Computed values

rev-vdW-DF2 predicts that the reaction MoCp(CO)2(NO)(g) + 14/5 CH3OH(g) → Mo(s) + 3/5 CpH(g) + 29/5 HCHO(g) + HCN(g) (remark: this method missed its lab check, putting depositions too far uphill) has an electronic reaction energy of 5.30 eV, a reaction free energy with each gas at 1 bar (200 °C) of 2.16 eV, a reaction free energy with each gas at 1 bar (300 °C) of 1.62 eV and a reaction free energy with each gas at 1 bar (400 °C) of 1.09 eV.

optB88-vdW//rev-vdW-DF2 gives the reaction Ru(CH2CHCHCH2)(CO)3(g) + 11/2 O2(g) → Ru(s) + 4 CO2(g) + 3 CO(g) + 3 H2O(g) (remark: this method missed its lab check, putting depositions too far uphill) an electronic reaction energy of -20.77 eV, a reaction free energy with each gas at 1 bar (200 °C) of -23.01 eV, a reaction free energy with each gas at 1 bar (300 °C) of -23.48 eV and a reaction free energy with each gas at 1 bar (400 °C) of -23.94 eV.

rev-vdW-DF2 predicts that the reaction Rh(hfac)(CO)2(g) + 1/2 H2(g) + 2 O2(g) → Rh(s) + CF3CHO(g) + CF2O(g) + 2 CO2(g) + 2 CO(g) + HF(g) (hfac: hexafluoroacetylacetonate) (remark: this method missed its lab check, putting depositions too far uphill) has an electronic reaction energy of -6.76 eV, a reaction free energy with each gas at 1 bar (200 °C) of -9.53 eV, a reaction free energy with each gas at 1 bar (300 °C) of -10.08 eV and a reaction free energy with each gas at 1 bar (400 °C) of -10.63 eV.